Calculated properties

When a ruthenium-on-zirconium substitution (Ru(Zr)) in baddeleyite (zirconium(IV) oxide) (charge +1, spin 3/2, about C1 symmetry, nucleus: Zr with 7 O at 2.04 to 2.25 Å, 3.2 Å from the atom with the most spin) is calculated with DFT-HSE06 (remark: not checked against measurements; the sign means little, as η is near 1), the ⁹¹Zr quadrupole coupling constant C_Q is -19.3 MHz and the η_EFG is 0.91.

When Y on Hf's site next to Y on Zr's site in HfZrO4 (Pc) (polar orthorhombic phase, Hf and Zr in alternate (001) planes, charge -1, spin 1/2, about C1 symmetry, nucleus: Zr with 7 O at 1.98 to 2.26 Å, 3.09 Å from the atom with the most spin) is calculated with r2SCAN on HSE06 geometries (remark: this charge is never the stable one), the ⁹¹Zr quadrupole coupling constant C_Q is 26.1 MHz and the net spin within the atom's Voronoi cell is -0.006 electrons.